First-principles data

| compound | space group | case | method | remark | result | experiment |
|---|---|---|---|---|---|---|
| rock-salt TiN | Fm-3m | (110) surface, 9.0 Å film | DFT (LDA) | - | density of states within about 0.2 eV of the Fermi level 0.374 states/eV per atom | - |
| Cd5HgS6 | Pm | neutral S vacancy (site 4 of 6), 24-atom cell, from the pure elements | MACE-MPA-0 (machine-learned potential) | - | defect formation energy 2.04 eV | - |
| intermetallic Al3Ni(111) surface | No. 221 | 13.3 Å thick film | MACE-MPA-0 (machine-learned potential) | - | surface energy 0.66 J/m² | - |
| tungsten molybdenum silicide (WMo2Si6) | No. 21 | (001) surface, 19.8 Å thick film | DFT-PBE | doubtful: it includes the strain energy of another functional's geometry | surface energy 1.93 J/m² | - |
| Hf2Ni2Sn | P4/mbm | - | BLYP | - | density of states within about 0.4 eV of the Fermi level 0.479 states/eV per atom | - |
| beryllium bismuth iodide (Be2BiI) | No. 156 | (11-20) surface, 6.2 Å thick film | DFT-PBE | doubtful: the cells may differ in a second way, such as a distortion that only some of them made, so their differences needn't come from the stated change | electron affinity 3.91 eV | - |
| Mg3ZnO4 | I4/mmm | (100) surface, 6.4 Å film | HSE06@PBE | - | electron affinity 2.31 eV | - |
| hcp zirconium(0001) surface | - | 15.5 Å thick film | DFT-r2SCAN | - | work function 4.27 eV | Zr (P63/mmc): work function 4.12 eV (thermionic emission) |